Simulation summary

Pd₃LaO₄ in Pm3̄n, No. 223 was studied in r2SCAN, where its elastic shear modulus equals 45 GPa and its Young's modulus (Y) equals 126 GPa. The (001) surface of Ca2HoTaO6 in P21/c (on: cation) was studied in r2SCAN (remark: with the H2O split), where its energy change upon H₂O adsorption on a metal or metalloid ion equals -2.06 eV and its cation-site adsorption energy of CO relative to that of H₂O equals 1.62 eV. Li3CuO2 in Ibam was studied in r2SCAN, where its magnetic moment per atom equals 0.00 Bohr magnetons per atom. Within r2SCAN, Nb₃HfC₄ in Pm3̄m, No. 221 is found to have a formation energy of -0.75 eV/atom. Within r2SCAN, the (101̄1) face of Tl₂Pt₃ in P6₃/mmc, No. 194 is found to have an E_surf of 0.90 J m⁻². HfZr in P4/mmm (no spin) was studied in r2SCAN, where its formation energy equals 0.08 eV/atom. Within r²SCAN+U, CrInO₄ in Cmmm, No. 65 is found to have a mass density of 5.78 g/cm3 and a formation energy ΔE_cp relative to the most competing phases of 169 meV atom⁻¹. Within r2SCAN, ZrHf₅C₄N₂ in C2/m, No. 12 is found to have a mass density of 11.92 g/cm3, a cohesive energy of the solid of 7.87 eV/atom and a N(E_F) of 0.183 per eV per atom. CdAs₂ in I4₁22, No. 98 was studied in HSE06, where its mean atomic volume equals 25.5 Å³ per atom. Rh₂TaSr in P4/mmm, No. 123 was studied in r2SCAN, where its bulk modulus B_0 equals 115 GPa. Within r²SCANh, In₂Mg₂Te₅ in P3̄m1, No. 164 is found to have a formation energy of -0.74 eV/atom. CuBaSi in P6₃/mmc, No. 194 was studied in r2SCAN, where its magnetic moment per atom equals 0.00 Bohr magnetons per atom. Na2BaTa2O7 in I4/mmm was studied in r²SCAN+rVV10 (remark: with most of the surface rearranged), where its equilibrium crystal shape (ECS) elongation equals 1, its flatness of the equilibrium crystal shape equals 1.76, its surface area fraction of the dominant form on the equilibrium crystal shape equals 46 %, its average surface energy γ_avg of the Wulff particle equals 0.92 J m⁻², its formation energy ΔE_f for a 5 nm crystallite equals -2.880 eV/atom and its sphericity Ψ of the equilibrium particle shape equals 0.85. Within r2SCAN, L12 Co₃Ti in Pm3̄m, No. 221 is found to have a maximum magnetic moment on an individual atom of 1.33 μ_B, a volume magnetization μ_0M of 0.72 T and an absolute DOS spin polarization at E_F of 93 %. Within r2SCAN, HfCu4Al8 in I4/mmm is found to have a bulk modulus B_0 of 126 GPa. Within r²SCAN+rVV10, against HSE06's band edges, a Fe dopant on a Bi site in Bi₂SrO₄ in C2/m, No. 12 is found to have a donor CTL below the CB minimum of 2.29 eV, an acceptor transition level relative to the valence band maximum of 2.60 eV, a trap depth of the deepest defect level, relative to the nearest band edge of 1.44 eV, a defect PL peak position of 1.41 eV and a classical energy barrier to non-radiative capture at the defect of 0.57 eV.